{"formula": "hexagonal In3 Sc3 Zn2", "sg": "P-62m", "xc": "r2SCAN meta-GGA", "electrons per atom (filled shells, Sc 3d)": 2.0, "band centre from the Fermi level (filled shells, Sc 3d) [eV]": -1.60, "electrons per atom (filled shells, Zn 3d)": 9.9, "band centre from the Fermi level (filled shells, Zn 3d) [eV]": -7.59, "electrons per atom (filled shells, In 5s)": 1.2, "band centre from the Fermi level (filled shells, In 5s) [eV]": -5.95}
{"formula": "La3Pd3Al", "sg": "Cmcm", "xc": "r2SCAN meta-GGA", "electrons per atom (filled shells, La 5d)": 2.1, "band centre from the Fermi level (filled shells, La 5d) [eV]": -1.98, "electrons per atom (filled shells, La 4f)": 0.2, "band centre from the Fermi level (filled shells, La 4f) [eV]": -2.00, "electrons per atom (filled shells, Pd 4d)": 9.2, "band centre from the Fermi level (filled shells, Pd 4d) [eV]": -3.41}
{"formula": "triclinic Ag3 Au4 Zn4", "sg": "P-1", "xc": "r2SCAN meta-GGA", "electrons per atom (filled shells, Ag 4d)": 9.9, "band centre from the Fermi level (filled shells, Ag 4d) [eV]": -4.92, "electrons per atom (filled shells, Au 5d)": 9.8, "band centre from the Fermi level (filled shells, Au 5d) [eV]": -4.96, "electrons per atom (filled shells, Zn 3d)": 10, "band centre from the Fermi level (filled shells, Zn 3d) [eV]": -7.83}
{"formula": "rhombohedral Mo1 Se10 V4", "sg": "R3m", "xc": "r²SCAN+rVV10", "electrons per atom (filled shells, V 3d)": 3.8, "band centre from the valence band top (filled shells, V 3d) [eV]": -2.39, "electrons per atom (filled shells, Mo 4d)": 5.2, "band centre from the valence band top (filled shells, Mo 4d) [eV]": -2.85, "electrons per atom (filled shells, Se 4p)": 4.3, "band centre from the valence band top (filled shells, Se 4p) [eV]": -3.27}
{"formula": "rhombohedral B1 Cl1 O3 Zn2", "sg": "R-3c", "xc": "r2SCAN meta-GGA", "electrons per atom (filled shells, Cl 3p)": 5.7, "band centre from the valence band top (filled shells, Cl 3p) [eV]": -1.30}
{"formula": "trigonal Cs1 F6 Os1 Rb1", "sg": "P312", "xc": "r2SCAN meta-GGA", "electrons per atom (filled shells, F 2p)": 5.6, "band centre from the valence band top (filled shells, F 2p) [eV]": -5.62}
{"formula": "rhombohedral Bi2 Pb4 Se5 Te2", "sg": "R-3m", "xc": "r²SCAN+rVV10", "electrons per atom (filled shells, Pb 6s)": 1.9, "band centre from the valence band top (filled shells, Pb 6s) [eV]": -7.54, "electrons per atom (filled shells, Pb 6p)": 1.6, "electrons per atom (filled shells, Bi 6s)": 2.0, "band centre from the valence band top (filled shells, Bi 6s) [eV]": -10.73, "electrons per atom (filled shells, Bi 6p)": 2.5}
{"formula": "Hf5TaFe6", "sg": "Cmmm", "xc": "r2SCAN meta-GGA", "electrons per atom (filled shells, Hf 5d)": 3.2, "band centre from the Fermi level (filled shells, Hf 5d) [eV]": -2.44, "electrons per atom (filled shells, Ta 5d)": 4.0, "band centre from the Fermi level (filled shells, Ta 5d) [eV]": -2.62, "electrons per atom (filled shells, Fe 3d)": 6.9, "band centre from the Fermi level (filled shells, Fe 3d) [eV]": -1.73}
{"formula": "tetragonal Au1 Ga3 Pt4 Y2", "sg": "P-4m2", "xc": "r2SCAN meta-GGA", "electrons per atom (filled shells, Y 4d)": 1.9, "band centre from the Fermi level (filled shells, Y 4d) [eV]": -2.98, "electrons per atom (filled shells, Pt 5d)": 9.0, "band centre from the Fermi level (filled shells, Pt 5d) [eV]": -3.66, "electrons per atom (filled shells, Au 5d)": 9.6, "band centre from the Fermi level (filled shells, Au 5d) [eV]": -4.85}
{"formula": "hexagonal Mo3 Na1 S3", "sg": "P63/m", "xc": "r2SCAN meta-GGA", "electrons per atom (filled shells, Mo 4d)": 5.1, "band centre from the Fermi level (filled shells, Mo 4d) [eV]": -3.43, "electrons per atom (filled shells, S 3p)": 4.6, "band centre from the Fermi level (filled shells, S 3p) [eV]": -4.51}
{"formula": "orthorhombic Ce1 La1 N4 V1", "sg": "Cmcm", "xc": "r2SCAN meta-GGA", "electrons per atom (filled shells, La 5d)": 1.3, "band centre from the Fermi level (filled shells, La 5d) [eV]": -3.07, "electrons per atom (filled shells, La 4f)": 0.2, "band centre from the Fermi level (filled shells, La 4f) [eV]": -2.04, "electrons per atom (filled shells, Ce 5d)": 1.6, "band centre from the Fermi level (filled shells, Ce 5d) [eV]": -2.93}
{"formula": "BaCeO3", "sg": "Pm-3m", "xc": "r2SCAN meta-GGA", "electrons per atom (filled shells, O 2p)": 4.8, "band centre from the valence band top (filled shells, O 2p) [eV]": -1.59}
{"formula": "Hf3Co4As4", "sg": "Pm", "xc": "r2SCAN meta-GGA", "electrons per atom (filled shells, Hf 5d)": 3.2, "band centre from the Fermi level (filled shells, Hf 5d) [eV]": -3.20, "electrons per atom (filled shells, Co 3d)": 7.9, "band centre from the Fermi level (filled shells, Co 3d) [eV]": -2.06, "electrons per atom (filled shells, As 4s)": 1.5, "band centre from the Fermi level (filled shells, As 4s) [eV]": -12.36}
{"formula": "rhombohedral Al2 Ba3 H6 O18 P6", "sg": "R-3", "xc": "r2SCAN meta-GGA", "electrons per atom (filled shells, Ba 5p)": 5.9, "band centre from the valence band top (filled shells, Ba 5p) [eV]": -9.84, "electrons per atom (filled shells, Al 3p)": 0.8, "band centre from the valence band top (filled shells, Al 3p) [eV]": -5.29, "electrons per atom (filled shells, H 1s)": 1.1, "band centre from the valence band top (filled shells, H 1s) [eV]": -3.69}
{"formula": "glaserite-type Na3Fe(PO4)2", "xc": "r²SCAN+U", "electrons per atom (filled shells, Fe 3d)": 5.6, "band centre from the valence band top (filled shells, Fe 3d) [eV]": -5.76, "electrons per atom (filled shells, P 3p)": 1.1, "band centre from the valence band top (filled shells, P 3p) [eV]": -4.78, "electrons per atom (filled shells, O 2p)": 5.1, "band centre from the valence band top (filled shells, O 2p) [eV]": -2.55}
{"formula": "orthorhombic Ga1 Mg2 Pd2 Sc1", "sg": "Pmc21", "xc": "r2SCAN meta-GGA", "electrons per atom (filled shells, Ga 4p)": 2.7, "band centre from the Fermi level (filled shells, Ga 4p) [eV]": -2.95}